formula & symmetry & system & functional & remark & Bader charge of the Ru atom (defect charge -2) [e] \\
\hline
Ge4SeS3 & P-1 & Ru_Ge defect, ordered alloy, Wyckoff position 2i, coordinated by 3 S at an average distance of 2.44 Å & r²SCAN+rVV10 & this charge state isn't settled & 0.20 \\